Simulation summary

Compound, System, Functional, Remark, ¹⁷O quadrupole coupling constant (C_Q) [MHz]
a-InGaZnO4 (cooling rate 270 K/ps), "O atom (bonded to 2 Ga and 1 Zn at 1.86 to 1.94 Å), defect-free quenched configuration #2", r2SCAN with semicore states, such values missed their lab check; a learned potential made the glass, 5.36